According to r²SCAN+U+rVV10, Cr(OH)F₂·H₂O (Cc) has a calculated least direct gap of 3.07 eV.

At the r²SCANh level, Sr₂GaTaO₆ (I4/m) shows a calculated least direct gap of 5.51 eV, a density of 7.12 g/cm³ and an energy above competing phases of -37 meV/atom.

According to r²SCANh, K2HgSiO4 (I-4) has a calculated least direct gap of 3.62 eV, a density of 4.87 g/cm³ and an energy above competing phases of 38 meV/atom.

At the r²SCAN+U level, NiCrO₄ (Cmcm) shows a calculated least direct gap of 2.22 eV.

At the HSE06 hybrid DFT level, vacancy-ordered double perovskite Cs₂PdBr₆ (Fm3̄m) shows a calculated least direct gap of 1.53 eV.

At the HSEsol level, ferroelectric alpha-K2ZnBr4 (P21) shows a calculated least direct gap of 4.94 eV, a density of 3.20 g/cm³ and an energy above competing phases of 13 meV/atom.

At the DFT (PBE) level, TlTaCl₆ (P3̄1c) shows a calculated least direct gap of 2.97 eV.

At the r²SCAN+rVV10 level, La2FeGaN4 (C2) shows a calculated least direct gap of 1.07 eV.

According to r2SCAN meta-GGA, BaSrZr₂O₆ (Cmmm) has a calculated least direct gap of 3.96 eV.

According to HSE06 hybrid DFT, KNaTiO₃ (C2/c) has a calculated least direct gap of 5.52 eV, a density of 3.04 g/cm³ and an energy above competing phases of -31 meV/atom.

At the HSE06 hybrid DFT level, Na3LuI6 (C2) shows a calculated least direct gap of 4.61 eV.

At the HSE06 hybrid DFT level, Cs₂ZnSiTe₄ (C2) shows a calculated least direct gap of 2.52 eV.

According to HSEsol, BaCuScSe₃ (Cmcm) has a calculated least direct gap of 1.69 eV, a density of 5.73 g/cm³ and an energy above competing phases of -49 meV/atom.

At the HSE06 hybrid DFT level, RbLuO2 (R-3m) shows a calculated least direct gap of 5.25 eV.

At the HSE06 hybrid DFT level, LiErS2 (P63/mmc) (remark: 4f levels left out) shows a calculated least direct gap of 3.39 eV.

At the HSE06 hybrid DFT level, TlScZr₂S₆ (P6₃/mcm) shows a calculated least direct gap of 2.56 eV.

At the HSE06 hybrid DFT level, Cs₃NaPd₂H₄ (Cmcm) shows a calculated least direct gap of 1.36 eV.

According to HSE06 hybrid DFT, SnBrCl (Amm2) has a calculated least direct gap of 3.46 eV and a calculated band gap with spin-orbit coupling of 3.27 eV.

According to r²SCAN+U, KCoMn₂O₆ (Cm) has a calculated least direct gap of 2.70 eV.

At the r²SCAN+rVV10 level, CdSi₄P₄Cl₂ (P312) shows a calculated least direct gap of 0.95 eV.

At the HSE06 hybrid DFT level, YZnPO (R3̄m) shows a calculated least direct gap of 2.11 eV.

According to r2SCAN meta-GGA, RbGdO₂ (R3̄m) has a calculated least direct gap of 3.88 eV.

At the r2SCAN meta-GGA level, KBe2PS (I4mm) shows a calculated least direct gap of 2.53 eV.

At the HSE06 hybrid DFT level, LiPr₂S₂F₃ (Immm) (remark: 4f levels left out) shows a calculated least direct gap of 2.64 eV.